formula, symmetry, system, theory, remark, result, observed
wurtzite AlP, P63mc, "(10-10) surface, 10.0 Å film", PBEsol+D3, -, calculated bandgap 1.8 eV, "bulk AlP (zincblende, F-43m): band gap 2.45 eV (298 K, indirect)"
TaNb2VO8, P-1, -, DFT (r2SCAN), doubtful: it includes the strain energy of another functional's geometry, heat of formation -2.8 eV/atom, -